Calculated properties

* Mg2GaPN4 [Pmn21]: HSE06 with spin-orbit coupling where it matters, at 300 K HSE06 electron DOS mass 0.34 m_e
* barium pyroarsenate [C2/c], carriers: electrons: HSE06 with spin-orbit coupling where it matters, at 300 K HSE06 electron DOS mass 0.46 m_e
* Mg4ZnO5 [Cmcm]: HSE06 with spin-orbit coupling where it matters, at 300 K HSE06 electron DOS mass 0.34 m_e
* silver gallium oxide [Pna21]: HSE06 with spin-orbit coupling where it matters, at 300 K HSE06 electron DOS mass 0.28 m_e
* Ga2Al5IrO12 [P-1], carriers: electrons: HSE06 with spin-orbit coupling where it matters, at 300 K HSE06 electron DOS mass 0.38 m_e
* CaGaB3O7 [Cmme]: HSE06 with spin-orbit coupling where it matters, at 300 K HSE06 electron DOS mass 0.59 m_e
* CaNdAlO4 [Pnma]: HSE06 with spin-orbit coupling where it matters, at 300 K (remark: without spin-orbit coupling) HSE06 electron DOS mass 0.52 m_e
* inverse spinel magnesium orthotitanate [Imma]: HSE06 with spin-orbit coupling where it matters, at 300 K HSE06 electron DOS mass 2.33 m_e
* Ga2SiO5 [Pnma], carriers: electrons: HSE06 with spin-orbit coupling where it matters, at 300 K HSE06 electron DOS mass 0.37 m_e
* LuAlTe3 [Cmc21], carriers: electrons: HSE06 with spin-orbit coupling where it matters, at 300 K HSE06 electron DOS mass 0.97 m_e
* PoO(TeO3) [Ima2]: HSE06 with spin-orbit coupling where it matters, at 300 K HSE06 electron DOS mass 1.17 m_e
* stillwellite-type BaBAsO5, carriers: electrons: HSE06 with spin-orbit coupling where it matters, at 300 K HSE06 electron DOS mass 0.51 m_e
* CaAl3BO7 [C2]: HSE06 with spin-orbit coupling where it matters, at 300 K HSE06 electron DOS mass 0.47 m_e
* InGa14Sb3As12 [I-4], carriers: electrons: HSE06 with spin-orbit coupling where it matters, at 300 K HSE06 electron DOS mass 0.06 m_e
* strontium orthoarsenate [R-3m]: HSE06 with spin-orbit coupling where it matters, at 300 K HSE06 electron DOS mass 0.41 m_e
* ZnSO4 [Pna21]: HSE06 with spin-orbit coupling where it matters, at 300 K HSE06 electron DOS mass 0.48 m_e
* Mg5Zn2O7 [R-3m]: HSE06 with spin-orbit coupling where it matters, at 300 K HSE06 electron DOS mass 0.54 m_e
* Mg4Zn3O7 [P63]: HSE06 with spin-orbit coupling where it matters, at 300 K HSE06 electron DOS mass 0.33 m_e
* ZnAl2O4 spinel [Fd-3m]: HSE06 with spin-orbit coupling where it matters, at 300 K HSE06 electron DOS mass 0.37 m_e
* Sr6Si2O9Te [Fm-3m]: HSE06 with spin-orbit coupling where it matters, at 300 K HSE06 electron DOS mass 0.45 m_e
* Zn2Be4SeS5 [Cm], carriers: electrons: HSE06 with spin-orbit coupling where it matters, at 300 K HSE06 electron DOS mass 0.83 m_e
* Ca3MgCdO5 [Cm]: HSE06 with spin-orbit coupling where it matters, at 300 K HSE06 electron DOS mass 0.40 m_e
* ScGaO3 [C2/m]: HSE06 with spin-orbit coupling where it matters, at 300 K HSE06 electron DOS mass 0.45 m_e
* SrCa5Cd2O8 [Cmmm], carriers: electrons: HSE06 with spin-orbit coupling where it matters, at 300 K HSE06 electron DOS mass 0.35 m_e
* Sr3Sn2O7 [Cmc21], carriers: electrons: HSE06 with spin-orbit coupling where it matters, at 300 K HSE06 electron DOS mass 0.40 m_e
* Mg4Sb2O9 [P-3c1], carriers: electrons: HSE06 with spin-orbit coupling where it matters, at 300 K HSE06 electron DOS mass 0.37 m_e
* InAlO3 [R3c]: HSE06 with spin-orbit coupling where it matters, at 300 K HSE06 electron DOS mass 0.32 m_e
* SnTe3O8 [Ia-3]: HSE06 with spin-orbit coupling where it matters, at 300 K HSE06 electron DOS mass 0.75 m_e
* Mg3ZnO4 [I4/mmm]: HSE06 with spin-orbit coupling where it matters, at 300 K HSE06 electron DOS mass 0.33 m_e
* MgZn7O8 [P3m1]: HSE06 with spin-orbit coupling where it matters, at 300 K HSE06 electron DOS mass 0.27 m_e
* BaGeSiO5 [P21/m], carriers: electrons: HSE06 with spin-orbit coupling where it matters, at 300 K HSE06 electron DOS mass 0.51 m_e
* gallium vanadate [I-4]: HSE06 with spin-orbit coupling where it matters, at 300 K HSE06 electron DOS mass 1.89 m_e